Rh-Ni-Al compound Rh2NiAl3 (space group No. 123), (110) surface, 4.2 Å film by r²SCAN -> density of states within about 0.2 eV of the Fermi level 0.563 states/eV per atom
Ti-Ni-Au compound Ti2NiAu (space group No. 99), (110) surface, 4.5 Å film by HISS -> work function 4.13 eV
Mg2ZrPt3 (space group P-3m1), In substituting for Mg (site 3 of 3), 1 in 12 by r²SCAN -> lattice constant a 4.584 Å, lattice constant c 11.16 Å, mean distance from the doped site to its 14 nearest neighbours 3.006 Å, change in volume per atom 0.655 %
La3CrO (lanthanum chromium oxide) (space group No. 221) by LDA -> calculated band gap 0.00 eV